- WB2(10-12) on a ScVO4(110) substrate: r2SCAN+rVV10 closest atomic contact across the interface 1.45 Å, interface dipole potential step ΔV -0.44 eV
- Nb6C5(021) on a tetragonal PbTiO3(100) substrate: r2SCAN+rVV10 closest atomic contact across the interface 2.02 Å, interface dipole potential step ΔV -0.09 eV